First-principles data

With HSE06, we obtain for Cl substituting for O (site 1 of 2) in NaCoNi2O6 (C2/m) (1 in 30) a substitutional energy of 0.73 eV.
With MACE-MPA-0 (machine-learned potential), we obtain for selenium-site iodine (ISe) (site 2 of 2) in Cu2CdSnSSe3 (Cm, No. 8) (1 out of 12) a substitutional energy of 0.43 eV.